compound & space group & method & remark & result \\
\hline
MgIr$_{4}$Zn$_{2}$Ge & P4/mmm & DFT (r2SCAN) & - & interband ε2 (0.5 eV) 31; interband ε2 (0.75 eV) 17; interband ε2 (1 eV) 9.9; interband ε2 (1.25 eV) 7.9; interband ε2 (1.5 eV) 9.4; interband ε2 (2 eV) 14 \\
La$_{6}$GeAs$_{5}$ & C2/m & r²SCAN+rVV10 & - & permittivity at 633 nm (ε1) 5.6; permittivity at 633 nm (ε2) 7.7 \\
LaCrMoO6 & P-31c & r²SCAN + spin-orbit coupling & - & magnetic anisotropy constant 0.075 MJ/m³; magnetic anisotropy energy 0.056 meV per magnetic atom; magnetic anisotropy field 0.64 T; magnetic hardness parameter 1.04; bound on the energy product 17 kJ/m³; spin magnetisation 0.30 T \\
CaGeSi & R$\bar{3}$m & hybrid DFT (HSE06) & - & calculated band gap 0.00 eV \\
Ti$_{2}$Ni$_{2}$Ag & P4/mbm & DFT (r2SCAN) & metallic, and in good metals electrons carry most of the heat & bulk over shear modulus 2.54; longitudinal sound speed 5.60 km/s; transverse sound speed 2.85 km/s; mean sound speed 3.19 km/s; Debye temperature 393 K; minimum lattice thermal conductivity 1.1 W/(m K) \\
La$_{2}$Rh$_{2}$Pd & Immm & DFT (r2SCAN) & - & interband ε2 (0.5 eV) 54; interband ε2 (0.75 eV) 50; interband ε2 (1 eV) 33; interband ε2 (1.25 eV) 20; interband ε2 (1.5 eV) 21; interband ε2 (2 eV) 26 \\
Tm$_{2}$Cr$_{2}$C$_{3}$ & C2/m & DFT (r2SCAN) & metallic, and in good metals electrons carry most of the heat & bulk over shear modulus 1.92; longitudinal sound speed 5.62 km/s; transverse sound speed 3.12 km/s; mean sound speed 3.47 km/s; Debye temperature 440 K; minimum lattice thermal conductivity 1.2 W/(m K) \\
AgPdMoO5 & C2/c & DFT (r2SCAN) & - & nearest neighbours (Mo–O) 1.76 Å; nearest neighbours (Pd–O) 1.90 Å; nearest neighbours (Ag–O) 2.19 Å \\
Sr$_{3}$Cu$_{2}$Ga$_{9}$ & Immm & DFT (r2SCAN) & - & formation energy -0.38 eV/atom \\
BaSr2GeO & P4/mmm & r²SCAN+rVV10 & - & interband ε2 (0.5 eV) 9.8; interband ε2 (0.75 eV) 9.1; interband ε2 (1 eV) 8.9; interband ε2 (1.25 eV) 8.9; interband ε2 (1.5 eV) 9.6; interband ε2 (2 eV) 9.8 \\
C3H7N3O3S & P21/c & DFT (r2SCAN) & - & r2SCAN gap without the coupling 5.06 eV \\
RbVH2Cl8 & P-1 & r²SCAN+rVV10 shifted to the HSE06 gap & - & refractive index at long wavelengths 2.16; electronic permittivity 4.66; refractive index at 589 nm 3.16; birefringence at long wavelengths 0.132; birefringence at 589 nm 0.802; onset of direct absorption at 1 per μm 2.07 eV \\
PbMg(CO$_{3}$)$_{2}$ & R$\bar{3}$ & DFT (r2SCAN) & - & electrons per atom (filled shells, O 2p) 4.8; band centre from the valence band top (filled shells, O 2p) -3.43 eV \\
LuCo5P3 & Pnma & DFT (r2SCAN) & - & electrons per atom (filled shells, Lu 5d) 2.6; electrons per atom (filled shells, Lu 4f) 14; band centre from the Fermi level (filled shells, Lu 4f) -4.58 eV; electrons per atom (filled shells, Co 3d) 7.9; band centre from the Fermi level (filled shells, Co 3d) -2.22 eV; electrons per atom (filled shells, P 3p) 3.7 \\
Pt$_{8}$In$_{2}$P & P4/mmm & DFT (r2SCAN) & - & colour CIELAB (L*) 83; colour CIELAB (a*) 0.00; colour CIELAB (b*) 2; colour CIELAB (C*) 2 \\
Cs2UI4Br2 & P-1 & r²SCAN+U & - & magnetisation 0.057 T \\
Y2At3 & C2/m & r²SCAN+rVV10 & - & formation energy -1.08 eV/atom \\
Zr$_{2}$GaN & P6$_{3}$/mmc & DFT (r2SCAN) & - & interband ε2 (3 eV) 13; interband ε2 (5 eV) 6.7 \\
Rb$_{2}$PaUSe$_{6}$ & Fm$\bar{3}$m & r²SCAN+rVV10 & - & energy above hull 18 meV/atom; cohesive energy 4.58 eV/atom; density 5.72 g/cm³; formation energy with spin-orbit coupling -1.518 eV/atom \\
La$_{5}$Ni$_{2}$Si & I4/mcm & DFT (r2SCAN) & - & interband ε2 (0.5 eV) 98; interband ε2 (0.75 eV) 69; interband ε2 (1 eV) 47; interband ε2 (1.25 eV) 30; interband ε2 (1.5 eV) 22; interband ε2 (2 eV) 22 \\
Nb$_{2}$Ru$_{3}$Pt$_{3}$ & Pmmm & DFT (r2SCAN) & - & interband ε2 (3 eV) 33; interband ε2 (5 eV) 9.3 \\
HfZr$_{2}$Ni$_{4}$Bi$_{2}$Sb$_{2}$ & I$\bar{4}$2m & DFT (r2SCAN) & - & gap slope with pressure 12.7 meV/GPa; calculated gap slope with log volume -1.41 eV; hydrostatic bulk modulus 111 GPa \\
LiCuUS$_{3}$ & Cmcm & r²SCAN shifted to the HSE06 gap & - & refractive index at 589 nm (along a) 2.84; refractive index at 589 nm (along b) 2.39; refractive index at 589 nm (along c) 2.83 \\
FrMn5Se8 & C2/m & DFT (r2SCAN) & - & mean Bader basin volume (Fr) 37.6 Å³; mean Bader basin volume (Mn) 11.4 Å³; mean Bader basin volume (Se) 29.2 Å³ \\